Li4Hg2O3 [P4/mmm], (201) surface
functional: r2SCAN meta-GGA
surface formation energy: 0.42 J/m2

rhombohedral CuRuS$_{3}$ [R$\bar{3}$c, no. 167]
functional: r2SCAN+rVV10
volume: 15.9 Å3/atom

PbSn3Se4 [Pm-3m], (210) surface
functional: r2SCAN+rVV10
surface formation energy: 0.38 J/m2

ScTeI7 [P63/mmc]
functional: r2SCAN+rVV10
volume: 43.9 Å3/atom

K5TbCu8F32 [P422]
functional: HSE06 hybrid DFT
remark: 4f levels left out
calculated minimum direct energy gap: 4.07 eV

trigonal Sc$_{2}$TiSnO$_{6}$ [P$\bar{3}$1c, no. 163]
functional: r2SCAN+rVV10
volume: 16.2 Å3/atom

monoclinic Cu$_{2}$CoSbO$_{5}$ [Cm, no. 8]
functional: r2SCAN+U+rVV10
remark: the magnetic order is undecided
maximum atomic magnetic moment μ$_{max}$: 2.65 μB
μ$_{0M}$: 0.08 T
magnitude of the spin polarisation of the Fermi-level density of states: 70 %
lowest energy among non-FM spin configurations, referenced to FM: 1 meV per magnetic atom

Co3Ni4Pt [Amm2]
functional: r2SCAN+DMFT at 600 K with a fixed double counting
relative DMFT spectral weight of the magnetic ions at the poorer gap edge (taken as 0 for no gap or a gap set by a wide band): 0.00 %

Zr4TaWTc4C5 [P4mm], (001) surface
functional: r2SCAN meta-GGA
surface formation energy: 1.63 J/m2

tetragonal MgMo$_{3}$Co$_{4}$Ge$_{4}$ [I$\bar{4}$2m, no. 121]
functional: r2SCAN+rVV10
volumetric mass density: 7.98 g/cm³
energy of cohesion: 4.86 eV/atom

trigonal Fe$_{7}$Ti$_{4}$O$_{18}$ [P3, no. 143]
functional: r2SCAN+U
shear modulus G: 59 GPa
Young's modulus (Y): 159 GPa

zircon-type ScVO4 [I41/amd], (100) surface
functional: r2SCAN meta-GGA
surface formation energy: 0.60 J/m2

orthorhombic BiPtTiO$_{6}$ [P2$_{1}$2$_{1}$2, no. 18]
functional: r2SCAN+rVV10
ΔE$_{f}$: -1.71 eV/atom

triclinic Zn$_{2}$SnO$_{3}$(CO$_{3}$) [P$\bar{1}$, no. 2]
functional: r2SCAN+rVV10
net spin moment: 0.00 μB/atom

rhombohedral La$_{3}$GaP$_{4}$ [R$\bar{3}$m, no. 166]
functional: r2SCAN+rVV10
net spin moment: 0.00 μB/atom

orthorhombic MoCuSi$_{2}$ [Immm, no. 71]
functional: r2SCAN meta-GGA
ΔE$_{f}$: -0.02 eV/atom

rhombohedral VAg$_{2}$As$_{2}$ [R$\bar{3}$m, no. 166]
functional: r2SCAN+rVV10
ΔE$_{f}$: -0.07 eV/atom

tetragonal Cu$_{2}$ThO$_{4}$ [I4$_{1}$/a, no. 88]
functional: r2SCAN+U
net spin moment: 0.00 μB/atom

Cs3RbPb2Sn2 [Ibca]
functional: r2SCAN+rVV10
volume: 44.8 Å3/atom

orthorhombic Nb$_{2}$Rh$_{2}$B$_{3}$ [Pca2$_{1}$, no. 29]
functional: r2SCAN meta-GGA
ΔE$_{f}$: -0.63 eV/atom

YAl3O6 [C2/c]
functional: r2SCAN meta-GGA
volumetric mass density: 4.14 g/cm³
formation energy ΔE$_{cp}$ relative to the most competing phases: 42 meV atom⁻¹
energy of cohesion: 6.64 eV/atom

cubic CaCr$_{2}$Se$_{4}$ [Fd$\bar{3}$m, no. 227]
functional: HSE06 hybrid DFT
calculated band-gap energy: 1.76 eV

triclinic KSr$_{9}$Ti$_{6}$V$_{4}$N$_{20}$ [P1, no. 1]
functional: r2SCAN meta-GGA
ΔE$_{f}$: -1.44 eV/atom

SmScRu2Si2 [Pmn21]
functional: r2SCAN meta-GGA
volumetric mass density: 7.25 g/cm³
formation energy ΔE$_{cp}$ relative to the most competing phases: 69 meV atom⁻¹
DOS at the Fermi level: 0.77 per eV per atom

tetragonal Ir$_{2}$SiO$_{7}$ [I4$_{1}$/a, no. 88]
functional: r2SCAN+rVV10
ΔE$_{f}$: -1.33 eV/atom

monoclinic TaCo$_{3}$CuAs$_{4}$ [Pm, no. 6]
functional: r2SCAN+rVV10
volumetric mass density: 8.97 g/cm³
formation energy ΔE$_{cp}$ relative to the most competing phases: 201 meV atom⁻¹
energy of cohesion: 4.52 eV/atom
DOS at the Fermi level: 0.39 per eV per atom

monoclinic Na$_{2}$CdGeS$_{4}$ [Pc, no. 7]
functional: HSE06 with spin-orbit coupling
HSE06 direct–fundamental gap difference including SOC: 0.05 eV
SOC-induced band gap narrowing (HSE06): 0.00 eV

tetragonal CdAl$_{2}$SnAs$_{4}$ [I$\bar{4}$2m, no. 121]
functional: HSE06 hybrid DFT
calculated band-gap energy: 1.45 eV

rhombohedral Ca$_{4}$TiO$_{5}$ [R$\bar{3}$, no. 148]
functional: r2SCAN+U
volume: 13.3 Å3/atom

trigonal Ni$_{12}$Be$_{5}$AlSi$_{6}$ [P3, no. 143], double counting: fixed, bands: r2scan, kelvin: 600
functional: r2SCAN+DMFT at 600 K with a fixed double counting, paramagnetic
DMFT bandgap E$_{g}$ in the PM phase: 0.0 eV
mass enhancement m*/m from DFT+DMFT: 1.15
linear specific-heat coefficient γ (DMFT, per f.u.): 9.4 mJ/(mol K²)
largest screened local moment along one axis from paramagnetic DMFT: 0.04 μB
largest DMFT instantaneous on-site magnetic moment (z component): 0.94 μB

trigonal Zr$_{2}$AsF$_{2}$ [P$\bar{3}$m1, no. 164]
functional: r2SCAN+rVV10
volumetric mass density: 6.16 g/cm³
energy of cohesion: 5.69 eV/atom
DOS at the Fermi level: 0.275 per eV per atom

monoclinic Li$_{6}$Mn$_{2}$ON$_{2}$S [Pc, no. 7]
functional: PBE0
ΔE$_{f}$: -1.03 eV/atom